Relaxed structures from a DFT study of a Si vacancy near the interface of HfO2/SiO2 on Si0.75Ge0.25(001) strained to Si

They can include metastable forms and reference structures, such as a clean host or a free molecule. Learned potentials proposed many of the starting structures, and made any amorphous part.

A periodic cell (Ge22H4Hf33O130Si99, charge -1, net moment 1 μB), relaxed in r2SCAN:
288
Lattice="10.8885 0 0 0 10.8885 0 1.0626 -0.3853 38.1647" pbc="T T T"
O 2.813 2.715 0.116
Si 9.784 9.076 0.102
O 8.576 7.988 0.173
Si 3.922 3.918 0.269
Si 1.841 7.527 0.291
O 0.369 8.33 0.26
Si 3.655 9.095 0.33
Si 1.554 1.698 0.365
Si 7.319 6.966 0.427
Si 7.526 1.718 0.536
Si 9.096 3.566 0.555
Ge 5.522 8.127 1.524
Si 5.63 2.746 1.635
Si 2.778 5.655 1.607
Ge 2.632 10.796 1.629
Si 8.663 10.778 1.607
Ge 10.921 2.728 1.798
Ge 8.378 5.426 1.859
Si 4.209 1.3 2.909
Ge 6.994 9.561 2.897
Ge 1.477 4.218 3.039
Si 9.941 6.946 3.045
Si 6.905 4.066 3.143
Si 4.262 6.773 3.066
Si 1.301 9.322 3.098
Si 9.758 1.229 3.2
Si 5.59 0.004 4.332
Ge 2.881 2.7 4.345
Si 8.318 2.668 4.434
Ge 8.34 8.123 4.367
Si 2.888 8.176 4.403
Si 5.584 5.436 4.487
Si 0.137 5.503 4.502
Si 0.221 10.798 4.55
Si 6.934 1.326 5.747
Si 1.546 1.353 5.833
Si 4.211 4.068 5.778
Si 9.693 4.057 5.809
Si 1.558 6.81 5.792
Si 6.971 6.796 5.824
Si 4.273 9.519 5.772
Si 9.655 9.5 5.812
Ge 5.573 2.685 7.137
Si 2.945 0.02 7.167
Ge 8.297 -0.016 7.174
Si 11.061 2.71 7.193
Ge 2.881 5.44 7.192
Si 8.354 5.443 7.174
Ge 11.027 8.119 7.17
Si 5.621 8.168 7.187
Si 9.697 1.346 8.549
Ge 6.955 4.089 8.547
Ge 1.532 9.543 8.537
Si 4.261 1.345 8.596
Si 1.508 4.078 8.578
Si 4.285 6.792 8.566
Si 9.684 6.77 8.602
Si 6.965 9.505 8.592
Si 11.006 -0.025 9.921
Si 2.917 2.764 9.919
Si 5.652 0.005 9.955
Ge 8.32 2.681 9.964
Si 5.601 5.442 9.961
Si 11.058 5.429 9.966
Ge 2.92 8.153 9.962
Si 8.333 8.158 9.959
Si 1.521 1.367 11.147
Si 9.666 4.092 11.3
Si 1.526 6.789 11.342
Si 6.956 6.803 11.302
Si 4.33 9.538 11.301
Si 6.969 1.321 11.413
Si 4.278 4.089 11.373
Si 9.669 9.519 11.367
Ge 2.922 0.081 12.529
Ge 11.026 2.637 12.556
Si 2.946 5.513 12.715
Ge 8.305 5.455 12.712
Si 11.068 8.162 12.703
Si 8.311 -0.044 12.812
Si 5.631 2.71 12.78
Ge 5.649 8.169 12.757
Ge 1.534 4.05 13.897
Si 1.614 9.575 13.906
Si 4.258 1.307 14.091
Si 9.743 1.298 14.083
Si 9.716 6.827 14.096
Si 6.956 4.081 14.18
Si 4.208 6.889 14.2
Ge 7.005 9.502 14.359
Si 2.617 2.484 15.243
Si 10.894 5.191 15.245
Si 0.522 0.165 15.325
Si 8.69 2.953 15.332
Si 3.235 8.748 15.372
Si 5.028 10.395 15.417
Si 5.816 5.743 15.459
Si 8.226 7.814 15.636
O 1.544 1.366 15.778
O 9.794 4.083 15.828
O 7.038 6.731 15.919
H 0.776 5.799 16.352
O 3.061 3.291 16.587
O 8.161 2.18 16.68
O 11.168 10.239 16.742
H 5.264 -0.064 16.828
O 5.089 5.399 16.886
O 2.457 8.633 16.854
O 8.879 8.06 17.138
Si 1.258 9.349 17.7
Si 2.594 3.363 18.128
O 6.48 3.563 18.074
Si 7.856 2.714 18.171
O 10.019 5.894 18.179
O 1.068 3.957 18.25
Si 5.304 4.651 18.287
Si 9.771 7.485 18.368
O 11.203 8.235 18.404
O 9.229 3.447 18.678
O 2.688 1.883 18.75
O 3.824 4.2 18.814
Si 10.502 4.475 18.815
O 1.943 10.245 18.868
O 7.437 1.501 19.133
O 5.931 5.585 19.46
Si 2.063 0.746 19.692
O 8.99 7.729 19.804
O 0.568 1.285 20.06
O 6.673 10.069 20.147
Si 7.534 0.547 20.414
O 10.734 4.728 20.388
O 9.13 0.261 20.601
O 2.926 0.567 21.045
Si 6.389 5.193 20.964
Si 10.39 1.038 21.22
O 7.835 4.539 21.236
Si 9.2 7.991 21.39
Hf 6.006 8.799 21.474
O 5.292 4.158 21.602
O 6.39 6.664 21.674
O 10.371 8.954 21.745
O 7.081 1.214 21.807
O 3.259 5.758 21.825
Hf 9.72 4.466 21.989
O 4.152 8.233 22.044
O 10.031 2.42 22.068
O 9.33 6.583 22.249
O 7.862 8.574 22.224
O 2.857 3.143 22.329
O 1.554 7.697 22.31
Si 3.895 4.365 22.353
O 11.041 0.282 22.501
Si 3.018 7.186 22.53
O 5.395 10.282 22.732
Hf 3.155 1.035 22.95
O 11.297 4.816 23.305
Hf 0.696 9.237 23.284
Hf 7.588 6.64 23.496
O 2.587 9.954 23.451
Hf 6.583 0.855 23.692
O 4.913 1.968 23.738
O 1.595 1.814 23.893
O 3.845 4.602 24.011
O 6.475 5.011 23.975
Hf 10.44 1.542 24.123
O 8.865 4.869 24.115
O 8.414 1.986 24.166
O 3.353 7.208 24.204
O 5.886 7.62 24.199
Hf 1.849 3.829 24.333
Hf 4.445 9.196 24.28
O 11.47 7.83 24.817
Hf 10.439 6.037 24.891
O 8.74 7.461 24.945
O 10.638 10.601 24.891
O 6.227 10.154 25.044
Hf 5.046 5.926 25.143
O 3.724 0.345 25.2
Hf 7.51 3.612 25.17
O 11.008 3.079 25.418
O 1.389 5.485 25.624
O 6.588 1.676 25.703
Hf 4.549 2.207 25.876
O 2.725 3.015 26.059
O 5.595 4.015 26.086
Hf 2.168 7.32 26.166
O 3.724 8.779 26.183
O 6.713 6.274 26.474
O 3.77 6.026 26.667
O 8.606 9.781 26.678
O 9.801 6.003 26.766
Hf 6.822 -0.229 26.909
Hf 8.308 7.595 26.938
Hf 10.525 10.428 26.948
O 1.458 0.783 26.992
O 1.286 9.126 27.014
Hf 3.023 10.484 27.048
O 8.006 3.765 27.059
O 9.929 1.461 27.182
Hf 0.952 2.722 27.323
O 4.698 0.894 27.498
O 6.496 8.822 27.686
Hf 6.522 4.923 28.049
O 1.971 6.922 28.225
O 9.98 7.957 28.172
O 7.275 1.147 28.342
O 10.398 3.922 28.352
Hf 8.887 2.501 28.533
O 2.25 3.81 28.478
O 4.919 3.68 28.61
Hf 3.393 5.483 28.664
O 8.032 6.184 28.702
Hf 9.964 5.858 28.909
O 5.244 6.397 28.997
O 2.77 9.748 29.004
O 10.626 10.347 29.024
Hf 0.844 8.523 29.122
Hf 5.617 1.896 29.37
O 0.939 1.879 29.491
Hf 5.785 8.342 29.519
O 7.315 3.48 29.56
O 5.431 10.508 29.803
O 3.742 1.527 30.038
O 11.098 6.932 30.247
O 9.294 1.889 30.42
Hf 2.368 2.984 30.365
O 2.927 5.112 30.548
O 7.4 8.231 30.495
Hf 10.914 0.5 30.742
Hf 3.617 10.39 30.651
O 9.565 4.675 30.89
O 4.399 8.479 30.979
O 0.927 9.368 31.025
O 5.857 2.524 31.398
Hf 7.95 3.247 31.559
O 1.959 0.876 31.741
O 1.071 3.679 31.817
Si 10.595 4.498 32.116
Si 7.746 8.4 32.066
O 3.513 3.382 32.235
O 7.099 4.929 32.232
O 9.199 7.812 32.297
Hf 11.196 7.857 32.273
O 9.896 0.127 32.431
O 2.417 7.204 32.382
O 7.504 9.943 32.455
Si 4.846 2.608 32.687
Hf 2.539 5.183 32.651
O 7.801 1.7 32.766
O 11.266 5.801 32.788
O 3.23 9.849 32.783
O 6.529 7.589 32.876
O 4.274 1.118 33.03
Hf 4.099 7.966 33.036
Si 8.421 0.252 33.082
Si 2.76 0.476 33.131
O 4.752 5.956 33.072
O 9.761 3.571 33.195
Si 6.399 5.941 33.245
O 5.435 3.323 34.025
O 11.166 8.784 34.008
O 1.93 0.751 34.45
O 2.58 5.265 34.61
O 8.25 0.072 34.697
O 7.191 5.841 34.663
Si 9.988 3.419 34.871
O 3.441 7.762 34.879
O 11.519 2.868 35.187
O 9.263 7.465 35.313
O 8.788 2.5 35.399
O 9.662 4.91 35.375
Si 10.754 8.149 35.43
O 3.474 2.512 35.471
Si 2.509 6.588 35.549
Si 1.948 1.921 35.594
Si 5.095 2.798 35.562
Si 8.518 6.056 35.603
Si 7.807 1.238 35.733
O 6.198 1.585 35.687
O 11.834 6.974 35.686
O 10.809 9.185 36.688
O 5.359 3.8 36.813
O 1.837 1.234 37.047
O 3.014 6.288 37.048
O 7.968 5.985 37.117
H 5.099 9.122 37.11
O 8.144 0.755 37.218
H 10.646 3.572 37.376

A periodic cell (Ge22H4Hf33O130Si99, charge +2), relaxed in HSE06:
288
Lattice="10.8885 0 0 0 10.8885 0 1.0626 -0.3853 38.1647" pbc="T T T"
Si 2.511 6.755 0.056
O 2.907 2.581 0.17
Si 4.061 3.728 0.248
O 8.368 8.252 0.157
Si 1.576 1.654 0.345
Si 7.293 7.016 0.422
Si 4.055 9.403 0.35
Si 7.504 1.899 0.489
Si 9.168 3.663 0.517
Ge 5.619 8.181 1.641
Ge 2.599 10.747 1.635
Si 5.685 2.755 1.681
Si 3.123 5.378 1.75
Si 8.445 0.174 1.753
Ge 0.075 2.75 1.753
Ge 8.532 5.566 1.806
Si 4.213 1.288 2.95
Ge 7.014 9.602 3.022
Ge 1.501 4.178 3.061
Si 7.029 4.158 3.123
Si 4.373 6.803 3.135
Si 10.092 7.108 3.104
Si 1.247 9.177 3.088
Si 9.844 1.306 3.231
Si 5.588 0.039 4.401
Ge 2.938 2.713 4.385
Si 8.371 2.722 4.442
Si 2.9 8.133 4.42
Ge 8.437 8.214 4.427
Si 5.697 5.457 4.521
Si 0.24 5.56 4.505
Si 0.251 10.768 4.526
Si 1.598 1.33 5.82
Si 6.979 1.372 5.756
Si 4.29 4.091 5.789
Si 9.748 4.108 5.799
Si 7.064 6.82 5.844
Si 4.279 9.528 5.785
Si 1.626 6.81 5.861
Si 9.724 9.552 5.887
Si 2.977 0.025 7.19
Ge 8.334 0.036 7.198
Si 0.223 2.721 7.161
Ge 5.628 2.711 7.161
Ge 2.961 5.438 7.224
Si 8.425 5.469 7.197
Ge 11.088 8.138 7.21
Si 5.667 8.184 7.176
Si 4.307 1.358 8.6
Si 9.746 1.389 8.554
Si 1.562 4.069 8.569
Ge 7.012 4.113 8.561
Si 4.354 6.808 8.577
Si 9.739 6.787 8.627
Si 7.001 9.528 8.586
Ge 1.584 9.56 8.575
Si 11.042 0 9.924
Si 2.963 2.77 9.92
Si 5.693 0.018 9.953
Ge 8.37 2.704 9.978
Si 11.113 5.427 9.959
Si 5.656 5.46 9.971
Ge 2.982 8.165 9.974
Si 8.369 8.176 9.953
Si 1.565 1.381 11.145
Si 9.719 4.111 11.304
Si 1.577 6.787 11.332
Si 7.004 6.823 11.304
Si 4.387 9.551 11.308
Si 7.01 1.33 11.409
Si 4.323 4.099 11.367
Si 9.702 9.537 11.359
Ge 2.967 0.093 12.519
Ge 11.066 2.643 12.552
Si 2.994 5.523 12.706
Ge 8.351 5.472 12.706
Si 11.106 8.166 12.675
Si 8.344 -0.038 12.805
Si 5.67 2.717 12.769
Ge 5.699 8.181 12.76
Ge 1.576 4.062 13.879
Si 1.655 9.575 13.871
Si 4.299 1.316 14.082
Si 9.777 1.301 14.066
Si 9.759 6.844 14.082
Si 6.994 4.092 14.156
Si 4.251 6.899 14.187
Ge 7.045 9.511 14.359
Si 2.647 2.488 15.227
Si 10.93 5.199 15.228
Si 0.554 0.155 15.293
Si 8.717 2.954 15.312
Si 3.266 8.752 15.348
Si 5.853 5.743 15.447
Si 5.06 10.4 15.401
Si 8.266 7.821 15.632
O 1.575 1.357 15.706
O 9.822 4.089 15.761
O 7.077 6.736 15.86
H 0.81 5.8 16.334
O 8.175 2.181 16.638
O 3.061 3.294 16.563
O 11.203 10.222 16.688
H 5.301 -0.057 16.806
O 2.481 8.625 16.805
O 5.128 5.391 16.855
O 8.911 8.06 17.116
Si 1.287 9.342 17.669
O 6.473 3.526 18.021
Si 7.861 2.701 18.141
Si 2.592 3.368 18.11
O 10.05 5.896 18.136
O 1.071 3.964 18.213
Si 5.319 4.628 18.261
Si 9.802 7.479 18.355
O 11.231 8.233 18.362
O 9.225 3.462 18.613
O 2.68 1.888 18.717
O 3.83 4.204 18.769
Si 10.506 4.474 18.789
O 1.981 10.249 18.808
O 7.463 1.483 19.094
O 5.955 5.549 19.427
Si 2.07 0.74 19.656
O 9.023 7.716 19.778
O 0.565 1.243 20.015
O 6.67 10.053 20.101
Si 7.535 0.523 20.379
O 10.717 4.708 20.357
O 9.129 0.233 20.568
Si 6.378 5.166 20.945
O 2.932 0.561 21
Si 10.391 1.005 21.18
O 7.819 4.516 21.229
Si 9.198 7.962 21.373
Hf 5.999 8.776 21.423
O 5.273 4.139 21.57
O 6.367 6.636 21.646
O 7.077 1.184 21.77
O 3.247 5.742 21.808
O 10.354 8.927 21.753
O 10.029 2.387 22.026
Hf 9.707 4.437 21.963
O 4.159 8.21 22.039
O 9.32 6.551 22.221
O 7.846 8.531 22.177
O 2.846 3.131 22.307
Si 3.884 4.35 22.33
O 1.56 7.692 22.282
O 11.05 0.26 22.461
Si 3.016 7.169 22.509
O 5.421 10.235 22.707
Hf 3.133 1.02 22.909
O 11.273 4.785 23.284
Hf 0.703 9.22 23.26
O 2.598 9.944 23.421
Hf 7.569 6.606 23.46
Hf 6.578 0.827 23.654
O 4.889 1.916 23.708
O 1.582 1.804 23.858
O 3.84 4.576 23.986
O 6.466 4.979 23.972
Hf 10.433 1.527 24.069
O 8.403 1.967 24.14
O 8.85 4.84 24.084
O 3.342 7.184 24.184
O 5.877 7.577 24.194
Hf 1.841 3.812 24.305
Hf 4.447 9.166 24.251
Hf 10.422 6.015 24.849
O 11.459 7.811 24.791
O 8.721 7.419 24.914
O 10.638 10.599 24.864
O 6.213 10.133 25.026
Hf 5.037 5.892 25.127
O 3.707 0.319 25.208
Hf 7.502 3.585 25.157
O 10.996 3.044 25.39
O 1.366 5.464 25.589
O 6.571 1.653 25.666
Hf 4.533 2.173 25.835
O 2.707 2.99 26.027
O 5.584 3.987 26.087
Hf 2.152 7.297 26.13
O 3.704 8.754 26.154
O 6.692 6.245 26.474
O 3.747 6.001 26.646
O 8.606 9.749 26.645
O 9.772 5.965 26.73
Hf 6.827 -0.262 26.877
Hf 8.291 7.562 26.901
Hf 10.523 10.411 26.907
O 1.452 0.754 27.002
O 1.277 9.102 26.999
Hf 3.021 10.454 27.029
O 7.979 3.723 27.064
O 9.926 1.436 27.184
Hf 0.928 2.69 27.272
O 4.683 0.889 27.492
O 6.514 8.8 27.696
Hf 6.502 4.892 28.032
O 9.974 7.908 28.134
O 1.924 6.868 28.194
O 7.254 1.11 28.324
O 10.382 3.882 28.345
Hf 8.866 2.468 28.518
O 2.232 3.753 28.459
O 4.896 3.657 28.625
Hf 3.369 5.442 28.611
O 8.021 6.144 28.689
Hf 9.951 5.833 28.839
O 5.206 6.375 28.987
O 2.773 9.676 28.995
O 10.615 10.3 29.001
Hf 0.832 8.489 29.077
Hf 5.588 1.851 29.329
O 0.917 1.833 29.52
Hf 5.782 8.307 29.514
O 7.28 3.422 29.561
O 5.391 10.441 29.783
O 3.731 1.468 30.059
O 11.046 6.915 30.235
Hf 2.359 2.933 30.326
O 9.249 1.82 30.418
O 2.883 5.081 30.51
O 7.382 8.207 30.53
Hf 3.592 10.325 30.642
Hf 10.883 0.45 30.71
O 9.523 4.579 30.916
O 4.422 8.441 31.036
O 0.926 9.325 30.999
O 5.857 2.442 31.411
Hf 7.918 3.187 31.532
O 1.947 0.802 31.761
O 1.073 3.644 31.801
Si 10.585 4.439 32.104
Si 7.718 8.383 32.092
O 3.522 3.366 32.215
Hf 11.159 7.807 32.196
O 7.09 4.863 32.289
O 9.889 0.048 32.431
O 2.409 7.178 32.38
O 9.176 7.825 32.362
O 7.465 9.916 32.52
Hf 2.507 5.152 32.551
Si 4.829 2.563 32.668
O 11.235 5.774 32.721
O 7.834 1.68 32.824
O 3.24 9.804 32.846
O 6.52 7.546 32.909
Hf 4.078 7.918 33.046
Si 8.429 0.215 33.082
Si 2.749 0.429 33.136
O 4.243 1.105 33.087
O 4.745 5.911 33.134
O 9.82 3.537 33.253
Si 6.393 5.904 33.262
O 5.424 3.261 34.032
O 11.254 8.635 34.031
O 1.931 0.724 34.471
O 2.325 5.223 34.531
O 8.309 0.042 34.726
O 7.204 5.826 34.697
Si 10.019 3.4 34.889
O 3.438 7.608 34.956
O 11.526 2.83 35.28
O 9.677 4.881 35.446
O 9.302 7.431 35.413
Si 10.783 8.116 35.444
O 8.82 2.497 35.465
Si 5.114 2.727 35.539
Si 2.429 6.476 35.51
Si 1.962 1.885 35.596
O 3.491 2.472 35.552
Si 8.527 6.02 35.613
Si 7.848 1.222 35.713
O 6.235 1.538 35.723
O 1.004 7.088 36.022
O 10.695 9.34 36.612
O 5.41 3.713 36.832
O 2.919 5.759 36.94
O 1.859 1.18 37.065
O 8.205 0.755 37.238
O 7.964 5.992 37.151
H 5.728 9.698 37.346
H 10.763 3.64 37.358
O 4.118 7.821 37.925
Si 10.091 9.28 38.077

A periodic cell (Ge22H4Hf33O130Si99, charge +1, net moment 1 μB), relaxed in HSE06:
288
Lattice="10.8885 0 0 0 10.8885 0 1.0626 -0.3853 38.1647" pbc="T T T"
O 2.855 2.76 0.101
Si 4.011 3.906 0.234
O 8.421 8.123 0.179
Si 1.639 1.703 0.304
Si 3.947 9.087 0.262
Si 7.263 6.946 0.43
Si 7.454 1.841 0.482
Si 9.17 3.519 0.498
Si 2.25 7.47 0.52
Ge 2.913 10.871 1.444
O 1.165 8.276 1.535
Si 5.643 2.789 1.612
Si 3.016 5.549 1.628
Ge 5.593 8.089 1.64
Ge 8.356 5.34 1.747
Si 8.381 0.112 1.751
Ge 0.102 2.689 1.756
Si 1.665 9.324 2.785
Si 4.317 1.309 2.893
Ge 1.556 4.183 2.987
Ge 6.982 9.517 3.009
Si 6.956 4.02 3.134
Si 4.391 6.675 3.138
Si 9.743 6.666 3.13
Si 9.841 1.225 3.183
Ge 2.926 2.651 4.308
Si 0.29 10.611 4.331
Si 5.602 -0.006 4.376
Si 8.376 2.627 4.421
Si 2.966 8.098 4.352
Ge 8.36 8.081 4.411
Si 0.211 5.406 4.492
Si 5.686 5.354 4.539
Si 1.586 1.212 5.706
Si 6.993 1.292 5.745
Si 4.259 3.993 5.77
Si 9.75 3.985 5.806
Si 1.596 6.778 5.751
Si 9.761 9.431 5.762
Si 4.296 9.47 5.763
Si 7.021 6.73 5.87
Si 2.967 -0.039 7.137
Si 0.23 2.585 7.123
Ge 5.623 2.632 7.139
Ge 2.923 5.39 7.148
Ge 8.379 10.814 7.12
Si 8.426 5.382 7.18
Ge 0.199 8.063 7.162
Si 5.647 8.115 7.179
Si 9.748 1.282 8.524
Si 1.553 3.994 8.51
Ge 7.001 4.04 8.54
Si 4.313 6.736 8.548
Ge 1.577 9.494 8.531
Si 7.024 9.455 8.546
Si 4.296 1.284 8.569
Si 9.742 6.715 8.593
Si 5.701 -0.052 9.913
Si 11.045 -0.079 9.905
Ge 8.369 2.622 9.939
Si 2.96 2.713 9.884
Si 11.113 5.35 9.922
Si 5.639 5.395 9.938
Ge 2.964 8.101 9.949
Si 8.374 8.106 9.929
Si 1.56 1.322 11.116
Si 4.315 4.039 11.343
Si 9.711 4.042 11.27
Si 1.566 6.722 11.308
Si 6.992 6.759 11.272
Si 4.384 9.489 11.273
Si 9.704 9.466 11.341
Si 7.005 1.266 11.382
Ge 2.971 0.039 12.494
Ge 11.063 2.586 12.529
Si 5.669 2.662 12.745
Ge 8.344 5.41 12.677
Si 2.992 5.47 12.686
Ge 5.692 8.122 12.734
Si 11.105 8.102 12.662
Si 8.344 -0.097 12.78
Ge 1.57 4.011 13.858
Si 1.651 9.525 13.854
Si 9.768 1.252 14.049
Si 4.294 1.27 14.063
Si 6.986 4.042 14.139
Si 9.748 6.788 14.063
Si 4.243 6.852 14.175
Ge 7.041 9.456 14.331
Si 2.645 2.448 15.214
Si 10.921 5.148 15.206
Si 0.552 0.115 15.272
Si 8.709 2.908 15.3
Si 3.264 8.716 15.34
Si 5.85 5.702 15.435
Si 5.062 10.355 15.377
Si 8.263 7.776 15.617
O 1.576 1.314 15.694
O 9.817 4.039 15.753
O 7.08 6.686 15.858
H 0.794 5.749 16.319
O 8.173 2.157 16.645
O 3.046 3.257 16.559
O 11.202 10.198 16.681
H 5.309 -0.108 16.783
O 2.492 8.622 16.814
O 5.126 5.366 16.853
O 8.905 8.032 17.107
Si 1.288 9.333 17.668
O 6.487 3.526 18.034
Si 7.869 2.693 18.141
Si 2.589 3.35 18.107
O 1.075 3.961 18.231
O 10.046 5.888 18.152
Si 5.321 4.618 18.264
Si 9.799 7.474 18.353
O 11.232 8.22 18.358
O 9.233 3.451 18.62
O 2.664 1.875 18.729
O 3.833 4.179 18.764
Si 10.507 4.468 18.8
O 1.957 10.243 18.825
O 7.468 1.484 19.105
O 5.939 5.542 19.441
Si 2.047 0.736 19.673
O 9.032 7.734 19.784
O 11.432 1.246 20.035
O 6.654 10.078 20.131
Si 7.52 0.549 20.406
O 10.707 4.707 20.372
O 9.109 0.256 20.625
O 2.903 0.576 21.026
Si 6.363 5.186 20.964
Si 10.379 1.032 21.215
O 7.806 4.543 21.258
Si 9.194 7.989 21.38
Hf 5.984 8.802 21.452
O 5.259 4.169 21.607
O 6.35 6.662 21.656
O 7.048 1.23 21.782
O 3.238 5.775 21.85
O 10.345 8.958 21.776
Hf 9.699 4.472 21.985
O 10.024 2.42 22.054
O 4.14 8.246 22.065
O 9.311 6.581 22.233
O 7.839 8.554 22.184
O 2.829 3.168 22.335
O 1.546 7.721 22.323
Si 3.872 4.381 22.37
O 11.044 0.297 22.499
Si 3.004 7.204 22.547
O 5.416 10.267 22.732
Hf 3.108 1.059 22.932
O 11.258 4.824 23.315
Hf 0.688 9.256 23.291
Hf 7.557 6.645 23.478
O 2.584 9.979 23.45
Hf 6.56 0.875 23.671
O 4.87 1.957 23.718
O 1.57 1.849 23.897
O 3.827 4.605 24.028
O 6.446 5.03 24.004
Hf 10.422 1.575 24.108
O 8.835 4.888 24.11
O 8.389 2.011 24.161
O 3.334 7.222 24.221
O 5.864 7.624 24.207
Hf 1.82 3.858 24.349
Hf 4.436 9.21 24.278
O 11.445 7.858 24.826
O 10.624 -0.243 24.895
Hf 10.408 6.064 24.883
O 8.703 7.465 24.935
O 6.194 10.189 25.053
O 3.685 0.377 25.223
Hf 7.483 3.634 25.18
Hf 5.017 5.944 25.168
O 10.987 3.092 25.431
O 1.354 5.516 25.622
O 6.55 1.712 25.679
Hf 4.512 2.233 25.848
O 2.69 3.048 26.08
O 5.567 4.041 26.118
Hf 2.142 7.345 26.178
O 3.688 8.81 26.18
O 6.669 6.318 26.502
O 3.737 6.056 26.702
O 8.591 9.807 26.673
O 9.768 6.039 26.763
Hf 6.814 -0.195 26.902
Hf 8.282 7.621 26.929
Hf 10.509 10.472 26.942
O 1.434 0.817 27.034
O 1.262 9.162 27.027
Hf 3.002 10.518 27.048
O 7.963 3.799 27.077
O 9.908 1.496 27.21
Hf 0.927 2.758 27.338
O 4.657 0.965 27.507
O 6.485 8.876 27.714
Hf 6.485 4.968 28.063
O 1.918 6.943 28.239
O 9.96 7.977 28.175
O 7.23 1.191 28.338
O 10.362 3.957 28.367
Hf 8.846 2.541 28.53
O 2.213 3.851 28.524
O 4.88 3.754 28.669
Hf 3.358 5.523 28.705
O 8.013 6.212 28.708
Hf 9.942 5.903 28.888
O 5.201 6.457 29.027
O 2.759 9.758 29.014
O 10.604 10.375 29.027
Hf 0.82 8.562 29.116
Hf 5.566 1.937 29.357
O 0.905 1.932 29.542
Hf 5.75 8.393 29.535
O 7.278 3.511 29.575
O 5.377 10.544 29.804
O 3.709 1.575 30.081
O 11.047 6.984 30.272
O 9.24 1.912 30.427
Hf 2.335 3.037 30.408
O 7.359 8.267 30.524
O 2.867 5.169 30.609
Hf 10.872 0.538 30.729
Hf 3.577 10.426 30.658
O 9.544 4.679 30.953
O 4.395 8.537 31.048
O 0.909 9.403 31.027
O 5.839 2.539 31.413
Hf 7.915 3.28 31.549
O 1.928 0.913 31.763
O 1.069 3.722 31.904
Si 7.705 8.44 32.085
Si 10.583 4.53 32.166
Hf 11.151 7.885 32.236
O 3.506 3.452 32.288
O 7.045 4.958 32.251
O 9.158 7.861 32.335
O 9.866 0.146 32.428
O 2.389 7.259 32.453
O 7.46 9.981 32.484
Si 4.83 2.643 32.687
Hf 2.522 5.244 32.73
O 7.8 1.751 32.806
O 11.24 5.849 32.823
O 3.202 9.9 32.821
O 6.5 7.621 32.911
Si 8.399 0.288 33.069
Si 2.735 0.526 33.136
O 4.243 1.172 33.068
Hf 4.065 8.031 33.081
O 4.709 6.009 33.158
O 9.767 3.616 33.271
Si 6.36 5.977 33.257
O 5.447 3.34 34.031
O 11.111 8.814 34.011
O 1.915 0.815 34.461
O 8.259 0.095 34.699
O 2.479 5.451 34.731
O 7.167 5.857 34.676
Si 9.993 3.456 34.912
O 3.432 7.885 34.982
O 11.529 2.927 35.252
O 9.211 7.489 35.367
Si 10.664 8.23 35.412
O 8.821 2.515 35.478
O 3.485 2.573 35.506
Si 5.114 2.824 35.547
O 9.639 4.933 35.461
Si 1.963 1.975 35.59
Si 8.476 6.066 35.608
Si 7.815 1.257 35.718
O 6.212 1.611 35.717
Si 2.461 6.77 35.67
O 11.804 7.226 35.912
O 10.538 9.393 36.627
O 5.415 3.826 36.803
O 1.878 1.245 37.037
H 5.496 8.944 37.044
O 7.902 6.018 37.127
O 8.148 0.729 37.215
O 2.866 6.517 37.235
H 10.723 3.572 37.346
Si 10.03 9.203 38.119
